Simulation summary

GeMe2(OMe)2, 450 °C
functional: B3LYP-D3(BJ)
ΔE_r on the oxide surface: -0.27 eV

GeH(NMe2)3, 120 °C
functional: our DFT code (PBE-D3)
ΔE_r on the oxide surface: -0.43 eV
common logarithm of the pressure–time product needed to coat the hole, in Pa·s: 1.67
log10 fractional coverage, slower-reacting surface: -7.90

bis(dimethylamino)silane at 150 °C
functional: B3LYP-D3(BJ)
ΔE_r on the oxide surface: -0.69 eV

iPrBCl2 at 100 °C
functional: B3LYP-D3(BJ)
ΔE_r on the oxide surface: -0.64 eV

titanium tetrakis(dimethylamide) at a temperature of 250 °C
functional: B3LYP-D3(BJ)
ΔE_r on the oxide surface: -1.09 eV

B(OMe)2(N1CC1), 450 °C
functional: B3LYP-D3(BJ)
ΔE_r on the oxide surface: -0.54 eV

MeBCl2 at 100 °C
functional: B3LYP-D3(BJ)
ΔE_r on the oxide surface: -0.65 eV

bis(dimethylamino)dimethylsilane at 280 °C
functional: PySCF (B3LYP, small basis)
ΔE_r on the oxide surface: -0.76 eV
log₁₀ S (selectivity for oxide): 9.25
log10 fractional coverage, slower-reacting surface: -8.77